DFT results

rhombohedral Au<sub>3</sub>NbTe<sub>3</sub>Se [R3m, no. 160] / r2SCAN+rVV10 / E<sub>f</sub>: -0.27 eV/atom